Computed values

DFT-r2SCAN predicts that a C dangling bond (backed by three Si) near the interface of SiO2 on the polar faces of 4H-SiC (model 3) (0.7 Å into the 4H-SiC from interface 2, the C face, (000-1), of 4H-SiC against SiO2, total charge 0, reaction: C• + H2 → C-H + H) (remark: one path at one site in one model; the same calculation in HSE06 missed its lab check) has an IS energy referenced to the separated reactants, neutral dangling bond and gas-phase H2 of 0.08 eV, an apparent reaction barrier measured from the isolated neutral dangling bond and gaseous H2 of 0.39 eV, a formation energy of the final state from the neutral dangling bond and gas-phase H2 of 0.23 eV and an asymptotic reaction energy (separated reactants to separated products) of 0.24 eV.